Simulation summary

ωB97M-V//r²SCAN+rVV10 predicts that the reaction O-H* + GaCl3 → O-GaCl2* + HCl (first ligand exchange) on OH-covered bixbyite In2O3(111), bridging OH site density 3.4 per nm² (periodic surface cell, 1.78 nm²) (remark: r2SCAN+rVV10 missed its lab check on barriers; other bonds change too; the saddle covers only part of the step) has an activation barrier from the adsorbed state of 1.64 eV, a transition-state energy relative to the separated reactants of -1.09 eV, a reverse barrier from an intermediate of 1.65 eV and an E_a,overall incl. desorption (largest energy increase from any state to a later one) of 1.64 eV.

r²SCAN ΔSCF on r²SCAN+rVV10 geometries gives an N atom (in C3H10NSi; bonded to H and Si, and to Si of the surface) of reacted SiMe3(NHSiMe3) (split into C3H9Si (on Si) and C3H10NSi (on Si)) on NiSi(010) (clean surface, Pnma indexing, b = shortest axis) (adsorbed at a surface density of 0.44 × 10¹⁴ per cm²) (remark: its lab check passed, but had no case like this; the thin slab distorts; the surface is metastable, as it has a lower form; other products may be lower) a N 1s core-level binding energy (CLBE, Fermi-level reference, aligned to one measured peak) of 397.22 eV.

r²SCAN+rVV10//rev-vdW-DF2 predicts that PFO(ads) → PF(ads) + O(ads) on the Pt(111) surface (remark: not checked against measurements) has a reaction energy E_rxn, non-interacting separate adsorbates of 0.59 eV.

RPBE on r²SCAN geometries predicts that vacancy-mediated migration of Cu in orthorhombic dinickel silicide (Ni2Si) (space group Pnma) (Ni sublattice, paired with V_Ni, lattice parameters b < a < c) (remark: the same calculation in r2SCAN missed its lab check) has an extrinsic diffusion activation energy (fixed vacancy concentration) of 0.98 eV.

DD-r²SCAN predicts that a Pt dopant on an Al site (Pt_Al) in alpha-aluminium oxide (total magnetization (μB): 1 for q = -4, 0 for q = -5) (remark: it has rearranged away from the named sites; one charge is never the lowest (negative U); the same atoms are lower as another defect; an unsure charge correction; one vibration describes it poorly; such barriers missed their lab check, and real ones can be far lower) has a classical thermal barrier for electron capture from the 1D configuration-coordinate model, starting charge state -4 of 0.01 eV and a Marcus barrier for conduction-band electron capture by the -4 charge state of 0.00 eV.

BEEF-vdW on rev-vdW-DF2 geometries predicts that an ordered monolayer of the thiol C18H38S (R-SH → RS* + ½ H2, R = octadecyl) on bare Ta(110) (remark: not checked against measurements; a small difference, which magnifies errors) has a differential reaction energy per molecule from 3.72 to 4.35 molecules/nm² (negative = favorable) of -3.9 eV and a differential reaction energy per molecule from 4.35 to 5.21 molecules/nm² (negative = favorable) of -0.9 eV.

DFT-r2SCAN predicts that orthorhombic antipolar Hf0.75Zr0.25O2 (space group No. 61, Pbca) containing barium on 3.12% of its cation sites and charge-balancing oxygen vacancies on 1.56% of its O sites (zero pressure, one Hf23Zr8BaO63 SQS) (remark: not checked against measurements) has a shortest pseudocubic lattice parameter of 5.021 Å, a b_pc (a_pc ≤ b_pc ≤ c_pc) of 5.105 Å and a longest pseudocubic axis of 5.266 Å.

r²SCAN on HSE06 geometries gives a complex of an Y dopant on a Zr site and a C dopant on an O site (Y_Zr–C_O) in HZO (HfZrO4) (space group Pc) (polar orthorhombic phase, Hf and Zr in alternate (001) planes, charge +2, spin 1/2, on the O site with 2 Hf and 2 Zr at a mean 2.19 Å, about C1 symmetry, nucleus: Zr with 6 O at 2.06 to 2.19 Å and 1 C at 2.34 Å, 2.34 Å from the atom with the most spin) a quadrupolar coupling constant of ⁹¹Zr of 26.5 MHz and a spin-up minus spin-down electron count in the atom's Voronoi cell of 0.069 electrons.

r²SCAN ΔSCF on HSE06 geometries gives an O atom (bonded to 2 Si at 1.62 to 1.64 Å with an angle of 146°; 1.8 Å from the defect's centre; 2.6 Å into the amorphous SiO2 from the interface) at interstitial H (charge +1; 1.7 Å into the amorphous SiO2 from the interface) in a stack of monoclinic HfO2(001) film on an amorphous SiO2 substrate (remark: atoms' shifts narrowly missed their lab check; one small model of the interface) an O 1s core-level shift (CLS) referenced to the same atom in the defect-free cell of 0.83 eV.

HSE06 (partly with r²SCAN force constants) + T-matrix and Boltzmann transport gives Cl on P's site in zinc-blende InP (space group F-43m) (neutral, Cl relaxed off the site, like an interstitial beside a vacancy, 1e20 defects/cm³) (remark: the same calculation in r2SCAN missed its lab check; rough, as an atom is too loosely held to be harmonic) a lattice contribution to the thermal conductivity at 200 K of 18.0 W/(m·K), a lattice contribution to the thermal conductivity at 400 K of 11.8 W/(m·K) and a lattice contribution to the thermal conductivity at 600 K of 8.96 W/(m·K).

r²SCAN+rVV10//rev-vdW-DF2 gives the reaction MoH2Cp2* → MoH2(Cp)* + (Cp)* on Mo(321) precovered with 6.6 CO per nm² (cell cross-section 1.67 nm^2) (remark: the same calculation in rev-vdW-DF2 missed its lab check on clean surfaces' barriers; an adsorbate's ring lies on the surface, and has nearly left its metal; the barrier may be too high, as the path starts above the reactants' lowest state) a forward activation barrier from the adsorbed reactant of 0.45 eV.

r²SCAN+rVV10//rev-vdW-DF2 gives the reaction SiH2I2* → SiH2I* + I* on Si-terminated CoSi2(111) precovered with 1.8 PF3 per nm² (1.12 nm² cell) (remark: the same calculation in rev-vdW-DF2 missed its lab check on clean surfaces' barriers; any barrier to entering the layer is left out) an E_a,app (from the gas-phase reactant) of -0.06 eV.

DFT-r2SCAN predicts that low-density a-InGaZnO4 (5.24 g/cm³) with interstitial F (defect charge -1, fluoride anion with In–F bonds of 2.16 Å and 2.18 Å) (remark: a learned potential made the glass) has a highest harmonic vibrational frequency of the defect atoms (host fixed) of 353 1/cm and a Bader effective charge of that F of -0.80 e.

RPBE predicts that Ag diffusion along the (11-21)[1-100] symmetric tilt grain boundary in hcp Ru (remark: the same calculation in r2SCAN missed its lab check) has a substitutional silver energy relative to the most stable silver state there of 0.00 eV and an energy difference between the substitutional Ag–vacancy pair on Ru sites and the most stable state of Ag there of 1.39 eV.

r²SCAN + T-matrix and Boltzmann transport predicts that V on Ga's site in β-Ga2O3 (space group C2/m) (octahedral Ga site, charge +2, no free-carrier scattering, 1e20 defects/cm³, averaged over directions) (remark: this method missed its lab check on dopants that give free carriers; the change in the bonds probably reaches beyond the atoms calculated) has a κ_L (300 K, defect mass perturbation only) of 18.6 W/(m·K).

DFT-r2SCAN gives tetragonal stannic oxide (SnO2) (space group P42/mnm) (rutile-type, pulled along [110] with all other stress components at zero) an elastic modulus E in the small-strain limit of 360 GPa.

optB88-vdW//rev-vdW-DF2 gives scission of surface-bound RhCl(CO)2 into surface-bound RhCl(CO) and CO on Rh(211) predosed with B to 10.3 atoms/nm² (cell cross-section 1.07 nm^2) (remark: the same calculation in rev-vdW-DF2 missed its lab check on clean surfaces' barriers) an E_a,app (from the gas-phase reactant) of -3.81 eV and a coverage-induced shift of the transition-state energy from its clean-surface value, both relative to the gas phase of 0.47 eV.

DFT-r2SCAN gives an O atom (bonded to 3 In; 3.69 Å from the defect) at interstitial H (charge -1; as a hydroxyl; nearest metals Zn at 2.6 Å, In at 2.7 Å, Ga at 2.8 Å, In at 2.9 Å and In at 2.9 Å) in a-In–Ga–Zn–O with cation ratio In:Ga:Zn = 5:1:6 (remark: such values missed their lab check; a learned potential made the glass; it may ionize in a larger cell; metals trap two of the electrons, and in HSE06 such forms are almost never as stable as charge +1) a ¹⁷O C_Q of 4.99 MHz and an EFG tensor asymmetry of 0.44.

DFT-r2SCAN gives an In atom (bonded to 5 O at 2.08 to 2.34 Å) in amorphous In-Zn oxide (In:Zn = 5:1) (defect-free, quenched sample 6) (remark: such values missed their lab check, which had only other elements; a learned potential made the glass) a ¹¹⁵In nuclear quadrupole coupling constant (C_Q) of 145 MHz and an EFG tensor asymmetry of 0.33.

LDA on r²SCAN+rVV10 geometries gives a ferroelectric Pca2_1 HfO2(001) film sandwiched between W(110) electrodes under short-circuit conditions (8 cation planes thick, bcc W strained to fit the film, abrupt single-domain model, polarization counted from cubic fluorite, with 1 O removed for each outermost cation at its top interface, polarized away from the top interface) (remark: not checked against measurements) a change in electron barrier height at the top interface relative to the stoichiometric interface of -0.15 eV.

PBEsol on rescaled r²SCAN geometries gives iodine trapped by the nickel vacancy in cubic trinickel silicide (Ni3Si) (space group Pm-3m) (remark: not checked against measurements; the lowest interstitial has a host atom off its site, which may take a high barrier to reach; the whole cell distorts with the interstitial, so it may depend much on the cell's size; the small cell strains the interstitial, raising its energy) a common logarithm of the vacancy content per matrix atom that puts half of the I in I–vacancy complexes at 100 °C of -61.1, a common logarithm of the vacancy content per matrix atom that puts half of the I in I–vacancy complexes at 400 °C of -33.5 and a common logarithm of the vacancy content per matrix atom that puts half of the I in I–vacancy complexes at 800 °C of -20.7.

B3LYP-D4/C-PCM predicts that the wet HF etch of the Si-O bond in Si(CH2Cl)(CH3)2-OSiH3, a cluster representing a silylated oxide or low-k film (with 3 extra explicit water molecules and 1 M etchant, via an associative route) (remark: this method missed its lab check) has a Gibbs free energy at 25 °C of the upper point relative to the lower point (points taken from the ωB97M-V barrier) of 112.9 kJ/mol.

DFT-r2SCAN gives Al on Hf's site next to Nb on Hf's site in monoclinic HfO2 (space group P21/c) (charge 0, atom: O with 1 Al at 2.02 Å, 1 Nb at 2.05 Å and 1 Hf at 2.13 Å, 2.0 Å from the defect) a ground-state Bader charge of O of -1.33 e and a change in O Bader charge relative to the perfect crystal of -0.04 e.

optB88-vdW on rev-vdW-DF2 geometries gives an ordered monolayer of the phosphonic acid C8H19O3P (R-PO(OH)2 → RPO3* + H2, R = octyl) on clean Ni(111) single-crystal surface (surface density 3.85 molecules per nm², 1 in each cell) (remark: not checked against measurements) a ΔE_rxn per molecule (vs uncoated surface + gas, negative if favourable) of -1.36 eV.

r²SCAN+rVV10 predicts that AlN(0001), with NH2 on three in four of the top Al atoms and NH3 on the rest, after adsorbing 6.0 HCl per nm² (1.00 nm² cell) (remark: from a provisional projection; the polar slab has an unscreened field) has an ICOHP(Cl-Al), mean for added Cl bonded to 1 Al of -6.34 eV and a ⟨ICOBI⟩(Cl–Al), added Cl, CN_Al = 1 of 0.70.

ωB97M-V//r²SCAN+rVV10 predicts that CF2 adsorbate on Ge(111) with a complete Ge–H termination layer (molecular adsorption, coverage 0.80 nm⁻²) (remark: not checked against measurements; at best metastable, as a reacted form is lower in r2SCAN+rVV10) has an energy of adsorption, negative when adsorption is favorable of 0.44 eV.

optB86b-vdW on r²SCAN geometries predicts that rhodium impurity atoms dissolved in hexagonal niobium disilicide (NbSi2) (space group P6222) (element-rich limits at μ_i = μ_i(pure element) or where a vacancy formation energy reaches zero, other compounds neglected) (remark: the same calculation in r2SCAN missed its lab check) has an equilibrium activation energy Q for diffusion via Si vacancies in the Nb-rich limit, measured from its lowest-energy site of 2.08 eV and a Q (V_Si mechanism, equilibrium, Si-rich, from the most stable site) of 4.60 eV.

PBEsol on r²SCAN geometries gives vacancy-mediated migration of Au in cubic platinum dialuminide (PtAl2) (space group Fm-3m) (substitutional on the Al site, paired with an Al vacancy, chemical potentials limited by the elemental phases or spontaneous vacancy formation, competing compounds neglected) (remark: the same calculation in r2SCAN missed its lab check; an upper bound; diffusion in real samples may be far faster) a diffusion activation energy at the equilibrium vacancy concentration under Pt-rich conditions of 2.02 eV and a diffusion activation energy at the equilibrium vacancy concentration under Al-rich conditions of 3.32 eV.

one-shot HSE06 on r²SCAN+rVV10 orbitals and geometries predicts that an unsupported (101) nanosheet comprising 6 cationic layers of t-Hf0.5Zr0.5O2 (P42/nmc) (indexing cell 3.6 × 3.6 × 5.2 Å, Hf–Zr alternating-plane order, bare faces, 1 Be-for-Hf and 1 O vacancy per 45 Å² cell, dopants in the surface cation layer) (remark: not checked against measurements; the doped film is only metastable; the k-mesh can miss a band edge) has an ionisation energy at the face closer to the dopants of 7.29 eV, an E_vac − E_VBM at the far surface of 7.38 eV, an E_EA at the dopant-side face of 2.17 eV, an electron affinity of the far surface of 2.26 eV and a calculated energy band gap (counting any surface states) of 5.12 eV.

DFT-r2SCAN gives vacancy-mediated migration of Rh in hexagonal osmium (Os) (space group P63/mmc) (substitutional on the Os site, paired with V_Os) a Q_B(Rh, TS) from Bader charge analysis of -0.13 e, a local magnetic moment on Rh in the transition state of 0 Bohr magnetons, a saddle-point relaxation volume of -1.0 Å^3 and a d_min(Rh-Os) at the TS of 2.68 Å.

DFT-r2SCAN predicts that diffusion of interstitial C in tetragonal iridium dioxide (IrO2) (space group P42/mnm) (equilibrium configuration C replacing O (host O ejected), highest transition state for diffusion in 3D, 3-fold O coordination) has a minimum C-O distance of 1.36 Å, a C offset from the nearest ideal O position of 1.67 Å and a carbon hopping distance of 0.72 Å.

HISS predicts that H interstitial in amorphous In-Ga-O (In:Ga = 1:1) (180-atom model no. 4, E_F = E_CBM, chemical potential from ½H2) (remark: a learned potential made the glass; the activation energy is too high, to judge by measurements) has an E_f + E_m (lowest formation energy, long-range migration barrier), q = +1 of 0.62 eV.